Computed values

Q: What does rev-vdW-DF2 give for the reaction RhCl(PF3)2* + Si* → Rh(PF3)2* + SiCl* on Rh(111) precovered with 10.2 Si per nm² (1.57 nm² cell) (remark: this method missed its lab check on clean surfaces' barriers; an adsorbed state may be short-lived; it may split as it lands; the surface itself rearranges; the barrier may be too low, as DFT didn't follow the whole path)?
A: The barrier height from the separately adsorbed reactants is 0.44 eV.

Task: estimate the rev-vdW-DF2 result for the reaction TiCpCl3* + SiI3* → TiCpCl2* + SiClI3* on Si-terminated TiSi(210) (axes b < c < a) (remark: this method missed its lab check; an adsorbate has partly split; a lower path, on which other bonds change too, may exist; a much lower path may exist; further bonds break past the saddle).
Answer: barrier height from the separately adsorbed reactants 1.10 eV

Q: What does RPBE//rev-vdW-DF2 give for the reaction Ru(dmbd)* + O* → Ru* + CH3C(CH2)C(CH2)(CH3)O* on Ru(0001) (dmbd: 2,3-dimethylbutadiene) (remark: the saddle is only one stage's, and another may be higher; DFT didn't follow the whole path)?
A: The barrier height from the separately adsorbed reactants is 3.24 eV.

Q: What does r2SCAN+rVV10//rev-vdW-DF2 give for TiF2* + H* → TiF* + HF* on Al-terminated Al3Ti(110) (remark: the same calculation in rev-vdW-DF2 missed its lab check; the saddle is only one stage's, and another may be higher; DFT didn't follow the whole path)?
A: The barrier height from the separately adsorbed reactants is 2.34 eV.

Task: estimate the optB88-vdW//rev-vdW-DF2 result for the surface reaction CHC(O)CHO* + O* ⟶ CHC(O)CO* + OH* on the Cu(111) slab (remark: the same calculation in rev-vdW-DF2 missed its lab check).
Answer: barrier height from the separately adsorbed reactants 0.89 eV

Q: What does rev-vdW-DF2 give for the reaction AlH(CH3)2Cl* + RuCl3* → Ru(CH3)Cl3* + AlH(CH3)Cl* on Al-terminated RuAl(100) (remark: this method missed its lab check; a bond is so stretched that an adsorbate may be little more than its pieces; the barrier may be too low, as DFT didn't follow the whole path; a lower minimum lies just before the saddle)?
A: The barrier height from the separately adsorbed reactants is 0.41 eV.

Q: What does optB88-vdW//rev-vdW-DF2 give for the surface reaction CH3C* + O* ⟶ CH2C* + OH* on the Ir(111) slab (remark: the same calculation in rev-vdW-DF2 missed its lab check)?
A: The barrier height from the separately adsorbed reactants is 1.73 eV.

Task: estimate the r2SCAN+rVV10//rev-vdW-DF2 result for the surface reaction CH2C(C)NCHC* + O* ⟶ CHC(C)NCHC* + OH* on the Ni(111) slab (remark: the same calculation in rev-vdW-DF2 missed its lab check).
Answer: barrier height from the separately adsorbed reactants 1.29 eV

Task: estimate the rev-vdW-DF2 result for the surface reaction CH3CH2OH* + O* ⟶ CH3CH2O* + OH* on the W(110) slab (remark: this method missed its lab check; a lower minimum lies just before the saddle).
Answer: barrier height from the separately adsorbed reactants 0.27 eV

Q: What does optB88-vdW//rev-vdW-DF2 give for the reaction CHCHCO* + O* → CCHCO* + OH* on Co(0001) (remark: the same calculation in rev-vdW-DF2 missed its lab check)?
A: The barrier height from the separately adsorbed reactants is 1.29 eV.

Task: estimate the rev-vdW-DF2 result for the reaction MoH2Cp2* + O* → MoH2(Cp)* + cyclo[CH(O)CHCHCHCH]* on Mo(110) precovered with 6.8 O per nm² (surface cell area 1.75 nm²) (remark: this method missed its lab check on clean surfaces' barriers; the saddle has no imaginary mode on a rigid slab; the barrier may be too low, as DFT didn't follow the whole path; DFT didn't follow the whole path).
Answer: barrier height from the separately adsorbed reactants 1.37 eV

Q: What does optB88-vdW//rev-vdW-DF2 give for the reaction TiBr4* + Si* → TiBr3* + SiBr* on Si-terminated C54-TiSi2(111) precovered with 8.8 Si per nm² (1.36 nm² cell) (remark: the same calculation in rev-vdW-DF2 missed its lab check on clean surfaces' barriers)?
A: The barrier height from the separately adsorbed reactants is 0.69 eV and the transition-state energy relative to that on the clean surface, both referenced to the gas phase is 0.90 eV.

Task: estimate the rev-vdW-DF2 result for the reaction SiH4* + Cl* → SiH3* + HCl* on Si/Ti-terminated Ti5Si3(0001) (remark: this method missed its lab check; the program warned about an electronic state).
Answer: barrier height from the separately adsorbed reactants 3.15 eV

Task: estimate the r2SCAN+rVV10//rev-vdW-DF2 result for the reaction SiF* + H* → HF* + Si* on Si-terminated MnP-type RhSi(011) (axes b < a < c) (remark: the same calculation in rev-vdW-DF2 missed its lab check).
Answer: barrier height from the separately adsorbed reactants 2.03 eV

Task: estimate the r2SCAN+rVV10//rev-vdW-DF2 result for the reaction Ti(CH3CH(CH3)O)3(NH)* + H* → Ti(CH3CH(CH3)O)2(NH)* + CH3CH(CH3)OH* on N/Ti-terminated TiN(100) (remark: the same calculation in rev-vdW-DF2 missed its lab check; the saddle is only one stage's, and another may be higher; DFT didn't follow the whole path).
Answer: barrier height from the separately adsorbed reactants 1.63 eV

Task: estimate the rev-vdW-DF2 result for the surface reaction Al(N(CH3)2)2(ads) + CoCl2(ads) → Al(N(CH3)2)2Cl(ads) + CoCl(ads) on Al/Co-terminated CoAl(110) (remark: this method missed its lab check; a lower minimum lies just before the saddle).
Answer: barrier height from the separately adsorbed reactants 0.50 eV

Task: estimate the rev-vdW-DF2 result for the reaction of adsorbed H2 with adsorbed Br to give adsorbed HBr and adsorbed H on the Al-terminated (110) surface of Al3Ta (remark: this method missed its lab check).
Answer: barrier height from the separately adsorbed reactants 1.58 eV

Task: estimate the rev-vdW-DF2 result for the AlH(CH3)2F* + TiF3* ⟶ Al(CH3)2F* + TiHF3* step at the Al-terminated γ-TiAl (110) slab (remark: this method missed its lab check; a lower minimum lies just before the saddle; the top lies below the separated reactants or products).
Answer: barrier height from the separately adsorbed reactants -0.30 eV

Q: What does RPBE//rev-vdW-DF2 give for the reaction N(CH3)2* + NH3* → HN(CH3)2* + NH2* on N-terminated ε-TaN(10-11)?
A: The barrier height from the separately adsorbed reactants is 1.18 eV.

Task: estimate the rev-vdW-DF2 result for the reaction Co(Cp)* + H* → Co* + CpH* on Co/Si-terminated CoSi(100) (remark: this method missed its lab check; the saddle is only one stage's, and another may be higher; DFT didn't follow the whole path).
Answer: barrier height from the separately adsorbed reactants 3.00 eV

Task: estimate the r2SCAN+rVV10//rev-vdW-DF2 result for SiI* + H* → HI* + Si* on an Si-terminated tetragonal-phase MoSi2(112) slab (remark: the same calculation in rev-vdW-DF2 missed its lab check; the surface itself rearranges; only an estimate, as no saddle converged).
Answer: barrier height from the separately adsorbed reactants 1.49 eV

Q: What does r2SCAN+rVV10//rev-vdW-DF2 give for SiH4(ad) + F(ad) → SiH3(ad) + HF(ad) on PtSi(011) (Si termination, b < a < c) (remark: the same calculation in rev-vdW-DF2 missed its lab check)?
A: The barrier height from the separately adsorbed reactants is 1.88 eV.

Q: What does rev-vdW-DF2 give for the surface reaction H2O(ads) + Cl(ads) → HCl(ads) + OH(ads) on Ni-terminated δ-Ni2Si(100) in the b < a < c setting (remark: this method missed its lab check; a lower minimum lies just before the saddle; the top lies below the separated reactants or products)?
A: The barrier height from the separately adsorbed reactants is 0.67 eV.